Relaxed structures from a DFT study of these cases:
- an O vacancy with added NH near the interface of monoclinic HfO2(001) on amorphous SiO2
- an O vacancy near the interface of monoclinic HfO2(001) on amorphous SiO2

They can include metastable forms and reference structures, such as a clean host or a free molecule. Learned potentials proposed many of the starting structures, and made any amorphous part.

A periodic cell (HHf50NO177Si39, charge -2), relaxed in r2SCAN:
268
Lattice="11.4649 0 0 0.1224 11.5557 0 0 0 26.6217" pbc="T T T"
O 10.494 1.849 0.109
O 0.52 4.099 0.061
O 2.872 8.658 0.09
O 7.934 8.845 0.112
O 3.445 11.335 0.072
O 1.158 6.747 0.196
O 6.171 4.184 0.295
O 2.764 2.315 0.495
O 9.643 5.324 0.528
O 0.581 9.333 0.512
O 7.444 0.271 0.62
Hf 5.666 11.424 0.724
O 5.449 7.04 0.76
Hf 3.54 6.804 0.983
Hf 9.992 9.037 0.994
Hf 0.777 2.256 1.239
Hf 7.767 4.511 1.257
Hf 9.115 0.803 1.414
Hf 4.743 3.217 1.393
Hf 0.138 5.606 1.604
Hf 2.411 10.12 1.555
O 3.625 4.916 1.74
Hf 6.829 7.993 1.696
O 1.197 0.337 1.763
O 8.323 2.708 1.801
O 5.885 9.746 1.893
O 10.637 7.377 2.001
O 5.484 1.466 2.346
O 10.137 10.707 2.393
O 0.924 3.796 2.548
O 7.758 6.184 2.471
O 3.305 8.383 2.563
O 10.821 1.768 2.744
O 8.623 8.687 2.724
O 3.89 10.998 2.733
O 6.304 4.039 2.821
O 1.708 6.299 2.803
O 3.561 2.882 3.218
O 10.34 5.143 3.234
O 8.148 0.581 3.28
O 1.264 9.764 3.266
O 5.898 7.602 3.501
Hf 0.23 0.033 3.667
Hf 7.165 2.326 3.707
Hf 2.641 4.647 3.715
Hf 9.505 7.001 3.739
Hf 4.854 9.382 3.753
Hf 3.995 1.079 4.031
Hf 8.684 10.324 4.116
Hf 10.88 3.382 4.179
Hf 6.336 5.712 4.206
Hf 1.793 7.96 4.151
O 1.957 0.81 4.393
O 8.876 3.066 4.503
O 4.34 5.418 4.471
O 6.673 10.041 4.458
O 11.248 7.575 4.561
O 5.881 1.354 5.012
O 10.572 10.586 5.035
O 1.338 3.672 5.097
O 8.246 5.963 5.124
O 3.674 8.283 5.154
O 11.182 1.505 5.336
O 4.39 10.765 5.312
O 6.629 3.819 5.383
O 2.086 6.116 5.41
O 8.977 8.423 5.372
O 3.613 2.081 5.879
O 1.383 9.004 5.909
O 8.301 11.336 5.912
O 10.523 4.417 5.96
O 5.976 6.622 6.064
Hf 1.619 1.764 6.301
Hf 6.297 10.964 6.317
Hf 8.5 4.093 6.373
Hf 3.942 6.4 6.413
Hf 10.875 8.641 6.362
Hf 9.922 0.45 6.719
Hf 5.331 2.783 6.724
Hf 0.808 5.089 6.814
Hf 7.707 7.398 6.843
Hf 3.148 9.682 6.762
O 2.174 11.486 7.039
O 9.007 2.277 7.123
O 4.393 4.573 7.128
O 6.768 9.167 7.127
O 11.361 6.885 7.243
O 6.241 1.078 7.618
O 10.905 10.304 7.63
O 1.676 3.367 7.702
O 8.608 5.671 7.786
O 4.018 7.99 7.768
O 4.794 10.55 7.87
O 0.122 1.311 7.956
O 7.039 3.65 7.99
O 2.464 5.933 8.041
O 9.39 8.209 8.023
O 8.863 0.121 8.497
O 4.28 2.47 8.505
O 2.011 9.341 8.482
O 11.185 4.716 8.628
O 6.716 7.065 8.721
Hf 7.928 1.902 8.915
Hf 1.111 11.141 8.892
Hf 3.352 4.239 8.991
Hf 10.263 6.537 9.093
Hf 5.687 8.834 9.096
Hf 4.736 0.605 9.247
Hf 0.182 2.901 9.393
Hf 9.409 9.867 9.361
Hf 7.137 5.23 9.467
Hf 2.51 7.625 9.478
O 2.701 0.278 9.695
O 7.447 9.598 9.694
O 5.136 4.909 9.842
O 9.661 2.437 9.884
O 0.572 7.08 9.943
O 6.604 0.906 10.191
O 11.319 10.124 10.198
O 2.042 3.174 10.294
O 4.379 7.64 10.345
O 9.021 5.387 10.426
O 5.007 10.45 10.394
O 7.369 3.324 10.54
O 0.486 1.006 10.584
O 2.862 5.57 10.653
O 9.756 7.916 10.694
O 4.315 1.662 11.027
O 2.182 8.891 11.133
O 9.013 10.969 11.085
O 11.269 3.86 11.274
Hf 2.388 1.186 11.544
O 6.771 6.124 11.519
Hf 9.225 3.615 11.61
Hf 4.758 5.926 11.645
Hf 0.19 8.281 11.696
Hf 7.088 10.278 11.652
Hf 6.138 2.168 11.78
Hf 10.753 11.531 11.823
Hf 4.169 9.357 11.884
Hf 1.578 4.584 12.011
Hf 8.498 7.014 12.39
O 5.042 3.896 12.457
O 1.5 6.883 12.561
O 7.988 8.837 12.567
O 11.017 9.834 12.712
O 7.206 0.639 12.779
O 9.658 1.61 12.832
O 2.55 2.889 12.809
N 3.417 11.274 12.75
O 7.635 3.041 13.038
O 4.076 7.611 13.028
O 9.405 4.902 13.125
O 0.738 0.582 13.171
O 10.534 7.051 13.184
O 5.611 10.311 13.155
H 2.669 10.799 13.241
O 3.275 5.34 13.287
O 4.819 1.665 13.546
Si 4.016 3.135 13.496
Si 8.22 1.633 13.607
Si 2.74 6.845 13.589
O 0.537 4.775 13.684
Si 10.644 5.566 13.946
Si 4.83 11.496 14.027
O 1.532 9.786 14.307
O 8.071 6.834 14.378
Si 0.767 11.258 14.514
O 3.845 3.514 15.022
O 2.289 7.365 15.069
O 10.725 10.992 15.09
O 5.892 0.267 15.215
O 8.111 1.554 15.226
O 3.91 10.787 15.211
Si 1.527 8.716 15.541
O 10.451 5.388 15.559
O 8.859 9.085 15.602
O 1.497 0.346 15.758
Si 8.168 7.604 15.761
O 11.419 8.537 15.867
Si 10.283 9.706 15.99
Si 6.727 1.278 16.091
O 5.946 2.693 16.413
O 6.696 7.767 16.399
Si 2.843 10.992 16.365
Si 4.549 3.512 16.451
O 4.718 5.079 16.817
O 2.269 9.503 16.764
O 8.974 6.855 16.994
Si 10.225 5.845 17.081
O 3.447 2.866 17.441
O 10.262 10.228 17.51
O 7.089 0.672 17.565
O 0.088 6.594 17.637
O 3.32 0.199 17.656
O 4.496 7.64 17.653
Si 6.007 8.248 17.754
Si 4.135 6.08 17.94
O 6.205 9.832 17.861
O 2.554 5.932 18.139
O 9.99 4.661 18.219
Si 3.005 1.628 18.353
Si 6.952 11.037 18.634
O 1.429 1.685 18.69
Si 1.157 6.346 18.808
Si 10.01 10.535 19.053
O 6.598 7.643 19.159
O 4.897 5.626 19.297
O 8.401 10.645 19.293
O 10.669 0.337 19.452
O 3.913 1.74 19.677
Si 10.666 4.355 19.687
O 1.315 7.687 19.68
Si 0.317 1.437 19.84
O 0.615 5.147 19.75
O 5.91 11.397 19.824
O 10.691 9.352 19.946
O 10.947 2.802 19.995
Si 6.088 6.402 20.053
O 7.333 5.424 20.319
O 1.767 10.12 20.447
Si 0.684 8.903 20.508
Si 4.779 0.791 20.645
O 9.754 4.854 20.933
O 1.129 0.99 21.197
O 5.789 1.721 21.489
O 5.448 6.825 21.493
O 3.766 11.541 21.523
Si 8.286 5.007 21.554
Si 2.161 11.235 21.571
O 5.19 4.201 22
O 7.715 3.584 22.148
O 0.521 8.477 22.068
Si 6.209 2.995 22.367
Si 5.013 5.708 22.584
O 8.259 6.194 22.682
O 1.701 10.61 23.016
O 3.523 5.852 23.124
Si 0.728 9.34 23.419
O 6.039 2.462 23.893
O 5.987 5.837 23.869
Si 7.377 6.618 23.999
O 10.758 9.83 23.951
O 10.105 0.716 24.334
O 7.093 8.181 24.26
O 11.223 2.995 24.423
O 1.702 4.677 24.373
O 8.261 10.419 24.5
O 3.517 1.45 24.582
Si 3.207 5.191 24.584
O 1.326 8.418 24.599
O 10.706 5.516 24.755
Si 9.787 10.778 24.811
Si 4.796 2.44 24.907
O 4.144 3.908 24.927
Si 0.32 4.369 25.078
Si 11.082 1.617 25.212
O 8.148 6.042 25.304
Si 7.254 9.427 25.314
O 1.116 1.056 25.638
O 3.439 6.238 25.728
O 5.926 10.214 25.732
Si 9.688 6.239 25.782
Si 2.743 1.103 25.972
O 10.137 7.75 25.995
Si 1.371 8.233 26.202
O 5.212 1.85 26.371
O 9.964 10.779 26.422

A periodic cell (HHf50NO177Si39, charge -1, net moment 1 μB), relaxed in r2SCAN:
268
Lattice="11.4649 0 0 0.1224 11.5557 0 0 0 26.6217" pbc="T T T"
O 10.491 1.871 0.118
O 0.548 4.106 0.062
O 2.878 8.66 0.114
O 7.938 8.855 0.118
O 3.448 11.335 0.093
O 1.15 6.763 0.192
O 6.158 4.175 0.293
O 2.777 2.31 0.524
O 9.666 5.324 0.544
O 0.589 9.345 0.528
O 7.453 0.275 0.626
Hf 5.68 11.425 0.697
O 5.436 7.018 0.815
Hf 3.519 6.797 1.009
Hf 9.997 9.046 0.994
Hf 0.78 2.258 1.241
Hf 7.761 4.519 1.238
Hf 9.123 0.814 1.416
Hf 4.738 3.212 1.392
Hf 0.142 5.611 1.597
Hf 2.414 10.125 1.572
Hf 6.823 8.01 1.691
O 1.196 0.341 1.786
O 8.318 2.718 1.802
O 3.605 4.894 1.75
O 5.854 9.751 1.887
O 10.639 7.383 2.003
O 5.484 1.468 2.357
O 10.141 10.717 2.41
O 7.761 6.19 2.461
O 0.927 3.799 2.557
O 3.304 8.392 2.583
O 8.621 8.7 2.723
O 10.821 1.775 2.752
O 6.305 4.05 2.814
O 1.719 6.314 2.79
O 3.871 11.001 2.784
O 10.356 5.152 3.248
O 8.156 0.594 3.29
O 3.578 2.886 3.266
O 1.265 9.772 3.297
O 5.927 7.627 3.526
Hf 0.223 0.037 3.678
Hf 7.153 2.328 3.693
Hf 2.632 4.645 3.71
Hf 9.505 7.005 3.724
Hf 4.852 9.385 3.764
Hf 3.985 1.078 4.053
Hf 1.785 7.959 4.149
Hf 8.683 10.332 4.112
Hf 10.875 3.38 4.177
Hf 6.336 5.716 4.181
O 1.949 0.828 4.411
O 4.334 5.45 4.442
O 6.667 10.088 4.444
O 8.867 3.069 4.501
O 11.238 7.602 4.557
O 5.883 1.351 5.034
O 1.334 3.656 5.117
O 8.241 5.962 5.117
O 10.57 10.577 5.06
O 3.662 8.282 5.157
O 11.163 1.497 5.354
O 6.613 3.812 5.374
O 2.067 6.101 5.391
O 8.959 8.427 5.365
O 4.387 10.756 5.358
O 8.3 11.326 5.934
O 3.616 2.021 5.957
O 10.512 4.399 5.968
O 1.382 8.966 5.957
O 5.969 6.591 6.064
Hf 1.605 1.753 6.316
Hf 6.298 10.997 6.307
Hf 8.493 4.075 6.357
Hf 3.933 6.384 6.371
Hf 10.856 8.654 6.359
Hf 9.92 0.444 6.746
Hf 5.342 2.787 6.732
Hf 0.794 5.073 6.804
Hf 7.707 7.386 6.795
Hf 3.121 9.686 6.759
O 2.114 11.451 7.027
O 8.985 2.264 7.14
O 4.325 4.532 7.077
O 6.712 9.156 7.073
O 11.317 6.865 7.209
O 6.233 1.072 7.655
O 1.684 3.359 7.734
O 4.017 7.979 7.743
O 10.902 10.299 7.664
O 8.589 5.675 7.769
O 4.798 10.554 7.947
O 0.111 1.309 7.979
O 7.027 3.658 7.969
O 2.45 5.944 8.007
O 9.364 8.225 8.016
O 8.835 0.11 8.532
O 4.399 2.522 8.619
O 11.177 4.707 8.625
O 2.077 9.37 8.559
O 6.715 7.111 8.666
Hf 7.907 1.909 8.937
Hf 1.135 11.163 8.934
Hf 3.337 4.244 8.978
Hf 5.665 8.849 8.954
Hf 10.248 6.531 9.051
Hf 4.741 0.634 9.296
Hf 0.202 2.889 9.417
Hf 7.116 5.251 9.417
Hf 2.513 7.571 9.442
Hf 9.401 9.861 9.375
O 2.73 0.456 9.577
O 5.101 5.069 9.712
O 7.375 9.593 9.723
O 9.65 2.434 9.893
O 0.541 7.106 9.876
O 11.3 10.127 10.207
O 6.622 0.888 10.264
O 2.07 3.18 10.337
O 4.443 7.803 10.334
O 9.002 5.416 10.413
O 7.334 3.384 10.512
O 0.498 1.027 10.618
O 2.83 5.638 10.595
O 5.071 10.299 10.584
O 9.719 7.927 10.683
O 2.11 8.712 11.137
O 9.019 10.945 11.143
O 4.349 1.491 11.152
O 11.264 3.878 11.257
O 6.746 6.217 11.436
Hf 4.731 6.05 11.535
H 2.303 10.833 11.463
Hf 9.211 3.668 11.552
Hf 7.073 10.458 11.63
Hf 2.417 1.174 11.651
Hf 0.129 8.209 11.693
Hf 6.103 2.26 11.876
Hf 10.815 11.493 11.868
Hf 1.574 4.578 12.02
Hf 3.73 9.636 11.968
O 5.042 4.09 12.221
Hf 8.453 7.028 12.341
O 7.728 8.803 12.36
O 1.442 6.796 12.569
O 11.072 9.785 12.742
O 7.179 0.596 12.849
O 9.72 1.435 12.943
O 2.635 2.981 12.852
O 3.937 7.769 12.948
O 7.768 2.98 12.983
O 9.354 4.928 13.099
O 10.5 7.039 13.143
O 0.886 0.529 13.176
O 3.347 5.401 13.195
O 5.58 10.102 13.181
N 3.634 11.492 13.205
Si 4.107 3.454 13.484
Si 2.721 6.861 13.548
Si 8.259 1.563 13.62
O 5.073 2.153 13.601
O 0.482 4.722 13.663
Si 10.609 5.555 13.924
O 1.702 9.633 14.243
O 8.046 6.935 14.323
Si 4.88 11.019 14.338
Si 1.012 11.146 14.482
O 3.982 3.925 15.016
O 2.289 7.228 15.07
O 10.987 10.96 15.14
O 8.068 1.488 15.228
O 5.77 0.279 15.283
O 10.414 5.411 15.531
Si 1.512 8.578 15.505
O 8.89 9.18 15.485
O 4.13 10.147 15.501
O 1.864 0.173 15.659
Si 8.177 7.706 15.708
O 11.385 8.43 15.695
Si 10.356 9.68 15.932
Si 6.698 1.289 16.109
O 5.96 2.7 16.401
Si 4.553 3.5 16.443
O 6.717 7.868 16.369
Si 2.956 10.687 16.472
O 2.11 9.33 16.824
O 8.998 6.964 16.93
Si 10.207 5.904 17.047
O 3.407 2.601 17.155
O 4.774 4.922 17.163
O 10.308 10.088 17.483
O 7.054 0.654 17.561
O 0.084 6.628 17.605
O 4.514 7.582 17.62
Si 5.997 8.247 17.744
O 3.477 11.524 17.744
O 6.132 9.837 17.888
O 2.525 5.929 18.14
Si 4.115 6.068 18.07
Si 3.008 1.488 18.237
O 9.935 4.726 18.176
O 1.433 1.569 18.58
Si 6.931 11.022 18.64
Si 1.127 6.356 18.8
Si 10.008 10.481 19.005
O 6.602 7.651 19.149
O 8.398 10.596 19.223
O 10.645 0.309 19.347
O 3.934 1.748 19.532
O 4.762 5.801 19.525
Si 10.625 4.351 19.623
Si 0.297 1.408 19.727
O 0.563 5.154 19.718
O 1.294 7.68 19.69
O 10.941 2.788 19.826
O 5.936 11.42 19.854
O 10.671 9.341 19.962
Si 6.083 6.487 20.138
O 7.304 5.458 20.338
O 1.747 10.119 20.424
Si 0.669 8.9 20.514
Si 4.752 0.834 20.584
O 9.72 4.791 20.895
O 1.076 0.999 21.114
O 5.704 1.802 21.442
O 3.597 0.05 21.452
Si 8.27 4.989 21.547
Si 2.123 11.265 21.521
O 5.561 6.929 21.621
O 5.192 4.279 22.026
O 7.691 3.569 22.13
O 0.526 8.49 22.08
Si 6.171 3.03 22.353
Si 5.046 5.775 22.642
O 8.279 6.148 22.709
O 1.681 10.656 22.983
O 3.548 5.922 23.163
Si 0.737 9.373 23.416
O 6.01 2.459 23.868
O 6.004 5.834 23.945
Si 7.405 6.602 24.02
O 10.767 9.847 23.966
O 10.11 0.734 24.346
O 7.141 8.174 24.261
O 11.245 3.005 24.427
O 1.709 4.709 24.359
O 8.271 10.435 24.509
O 3.5 1.448 24.594
Si 3.214 5.21 24.593
O 1.351 8.469 24.606
O 10.716 5.524 24.766
Si 9.796 10.795 24.819
Si 4.783 2.442 24.899
O 4.131 3.909 24.928
Si 0.339 4.381 25.076
Si 11.087 1.634 25.221
O 8.16 6.037 25.342
Si 7.272 9.425 25.306
O 1.114 1.071 25.679
O 5.937 10.207 25.723
O 3.44 6.229 25.764
Si 9.705 6.243 25.798
Si 2.747 1.104 25.991
O 10.143 7.76 26.004
Si 1.379 8.252 26.205
O 5.21 1.846 26.363
O 9.97 10.794 26.434

A periodic cell (HHf50NO177Si39, charge +3, net moment 1 μB), relaxed in r2SCAN:
268
Lattice="11.4649 0 0 0.1224 11.5557 0 0 0 26.6217" pbc="T T T"
O 0.544 4.068 0.036
O 10.487 1.831 0.089
O 2.892 8.628 0.09
O 7.943 8.84 0.11
O 3.442 11.303 0.095
O 1.186 6.723 0.199
O 6.124 4.14 0.288
O 2.787 2.274 0.518
O 9.659 5.279 0.544
O 0.599 9.297 0.507
O 7.452 0.239 0.628
Hf 5.68 11.387 0.642
O 5.476 6.976 0.765
Hf 3.559 6.761 0.911
Hf 10.003 9.006 0.952
Hf 0.781 2.222 1.193
Hf 7.745 4.487 1.2
Hf 9.13 0.777 1.377
Hf 4.709 3.172 1.359
Hf 2.406 10.083 1.537
Hf 0.139 5.572 1.554
O 3.591 4.882 1.749
Hf 6.83 7.991 1.655
O 1.185 0.296 1.784
O 8.295 2.682 1.796
O 5.834 9.714 1.881
O 10.644 7.349 2.008
O 5.471 1.446 2.372
O 10.137 10.684 2.414
O 0.916 3.762 2.533
O 7.758 6.155 2.452
O 3.288 8.342 2.575
O 10.813 1.743 2.732
O 8.617 8.665 2.72
O 6.297 4.026 2.806
O 1.664 6.269 2.829
O 3.844 10.957 2.795
O 10.34 5.108 3.241
O 8.149 0.551 3.286
O 3.541 2.838 3.25
O 1.25 9.722 3.297
O 5.906 7.575 3.503
Hf 7.135 2.279 3.64
Hf 0.331 11.54 3.632
Hf 2.615 4.605 3.663
Hf 9.501 6.955 3.677
Hf 4.832 9.331 3.724
Hf 3.971 1.038 4.014
Hf 10.856 3.337 4.12
Hf 6.331 5.678 4.127
Hf 1.772 7.915 4.114
Hf 8.675 10.294 4.074
O 1.934 0.777 4.421
O 6.656 10.035 4.448
O 8.849 3.033 4.5
O 4.326 5.391 4.457
O 11.225 7.55 4.581
O 5.863 1.292 5.042
O 1.301 3.603 5.105
O 8.22 5.908 5.112
O 10.556 10.518 5.079
O 3.647 8.219 5.169
O 11.134 1.447 5.336
O 6.584 3.759 5.374
O 2.057 6.044 5.409
O 8.937 8.369 5.374
O 4.36 10.687 5.365
O 8.285 11.287 5.937
O 3.596 1.994 5.956
O 10.493 4.366 5.97
O 1.376 8.916 5.99
O 5.968 6.562 6.06
Hf 1.585 1.71 6.259
Hf 8.474 4.047 6.301
Hf 3.948 6.333 6.311
Hf 10.847 8.611 6.319
Hf 6.284 10.961 6.256
Hf 9.907 0.408 6.693
Hf 5.331 2.726 6.687
Hf 0.761 5.041 6.737
Hf 7.707 7.335 6.749
Hf 3.119 9.632 6.738
O 2.09 11.384 7.046
O 8.974 2.232 7.138
O 4.335 4.492 7.125
O 6.696 9.107 7.094
O 11.314 6.84 7.248
O 6.217 1.033 7.67
O 1.646 3.352 7.724
O 10.899 10.259 7.708
O 8.582 5.663 7.772
O 4.018 7.917 7.777
O 4.774 10.513 7.943
O 0.097 1.284 7.953
O 7.014 3.631 7.975
O 2.445 5.907 8.005
O 9.352 8.203 8.035
O 8.846 0.086 8.53
O 4.342 2.43 8.616
O 11.174 4.727 8.661
O 6.66 7.039 8.71
O 2.084 9.289 8.671
Hf 7.902 1.87 8.874
Hf 3.314 4.147 8.921
Hf 5.698 8.808 8.895
Hf 1.078 11.079 8.862
Hf 10.218 6.516 9.028
Hf 4.712 0.565 9.266
Hf 0.123 2.882 9.336
Hf 2.522 7.415 9.329
Hf 9.412 9.842 9.337
Hf 7.084 5.191 9.387
O 2.683 0.345 9.596
O 7.429 9.583 9.687
O 5.061 4.924 9.832
O 9.613 2.425 9.902
O 0.547 7.25 9.936
O 6.578 0.847 10.269
O 2.016 3.053 10.316
O 8.931 5.384 10.382
O 11.282 10.096 10.352
O 0.402 0.991 10.532
O 7.292 3.304 10.524
O 4.288 7.755 10.469
O 5.191 10.19 10.504
O 2.758 5.522 10.581
O 9.644 7.902 10.74
O 8.984 11.033 11.112
O 4.293 1.421 11.182
O 11.241 3.817 11.273
Hf 2.281 1.225 11.445
Hf 7.096 10.531 11.54
Hf 9.181 3.683 11.567
Hf 4.677 5.845 11.628
O 6.661 6.105 11.556
O 2.14 9.421 11.56
Hf 11.475 8.268 11.686
Hf 10.577 0.145 11.839
Hf 6.12 2.205 11.798
N 2.61 10.657 11.861
Hf 1.556 4.51 11.993
Hf 4.181 9.311 12.008
O 7.382 8.778 12.318
Hf 8.326 7.043 12.369
O 1.568 7.157 12.417
O 4.929 3.839 12.451
O 10.667 9.85 12.789
O 7.214 0.697 12.894
O 9.641 1.687 12.867
O 2.512 2.825 12.86
O 7.602 3.107 13.031
O 9.367 5.026 13.043
O 0.735 0.605 13.138
O 4.112 7.607 13.106
O 5.408 10.609 13.064
O 3.165 5.388 13.208
O 10.482 7.186 13.183
O 4.821 1.65 13.649
Si 3.962 3.096 13.571
O 0.517 4.998 13.567
Si 2.681 6.907 13.57
H 10.136 9.657 13.574
Si 8.223 1.754 13.69
Si 10.58 5.677 13.928
Si 5.054 0.116 14.286
O 8.076 6.986 14.332
O 1.511 9.864 14.268
Si 0.817 11.347 14.543
O 2.214 7.431 15.025
O 3.839 11.151 14.97
O 3.833 3.571 15.055
O 10.757 11.094 15.077
O 8.156 1.715 15.3
O 6.139 0.222 15.442
O 9.029 9.162 15.421
O 10.408 5.411 15.505
Si 1.598 8.841 15.557
Si 8.263 7.728 15.748
O 1.501 0.452 15.78
O 11.54 8.767 16.067
Si 10.329 9.858 16.087
Si 6.858 1.407 16.295
Si 2.931 11.179 16.315
O 5.933 2.74 16.406
O 6.82 7.936 16.398
Si 4.564 3.625 16.501
O 2.53 9.629 16.631
O 4.78 5.197 16.749
O 9.116 6.997 16.932
Si 10.302 5.9 17.061
O 3.505 0.385 17.528
O 3.488 3.021 17.526
O 0.237 6.577 17.492
O 10.071 10.411 17.541
O 4.627 7.746 17.637
O 7.179 0.829 17.756
Si 6.133 8.354 17.796
Si 4.248 6.19 17.931
O 6.365 9.94 17.871
O 2.671 6.045 18.128
O 10.027 4.767 18.214
Si 3.093 1.721 18.392
O 1.519 1.639 18.689
Si 1.242 6.425 18.753
Si 7.008 11.118 18.776
Si 10.014 10.645 19.143
O 5.046 5.68 19.233
O 6.713 7.714 19.177
O 10.722 0.421 19.471
O 8.429 10.759 19.478
O 1.339 7.804 19.565
O 3.99 1.776 19.709
Si 10.739 4.44 19.682
O 0.673 5.258 19.708
Si 0.391 1.499 19.858
O 11.066 2.89 19.925
O 10.734 9.416 19.909
O 5.873 11.372 19.883
Si 6.199 6.451 20.059
O 7.437 5.476 20.336
Si 0.728 8.967 20.482
O 1.795 10.198 20.455
Si 4.802 0.814 20.721
O 9.837 4.882 20.949
O 1.165 1.063 21.232
O 5.866 1.71 21.52
O 5.5 6.833 21.481
O 3.65 0.05 21.594
Si 8.367 5.013 21.576
Si 2.17 11.29 21.612
O 5.257 4.196 21.961
O 0.563 8.495 22.027
O 7.784 3.587 22.15
Si 6.278 3.005 22.37
Si 5.053 5.696 22.547
O 8.325 6.165 22.741
O 1.683 10.636 23.038
O 3.555 5.811 23.078
Si 0.745 9.33 23.401
O 6.072 2.486 23.905
O 5.998 5.808 23.861
Si 7.392 6.57 24.016
O 10.767 9.77 23.968
O 10.138 0.676 24.317
O 1.699 4.7 24.341
O 7.126 8.137 24.268
O 11.251 2.967 24.395
Si 3.221 5.162 24.529
O 8.274 10.408 24.501
O 3.535 1.403 24.579
O 1.35 8.396 24.581
O 10.689 5.474 24.755
Si 9.807 10.748 24.794
Si 4.809 2.416 24.884
O 4.115 3.864 24.937
Si 0.332 4.346 25.041
Si 11.093 1.598 25.186
Si 7.277 9.395 25.281
O 8.118 5.993 25.366
O 1.125 1.064 25.688
O 3.467 6.209 25.686
O 5.937 10.172 25.709
Si 9.677 6.186 25.783
Si 2.764 1.074 25.966
O 10.136 7.696 26.016
Si 1.393 8.205 26.175
O 5.213 1.803 26.362
O 9.973 10.76 26.424
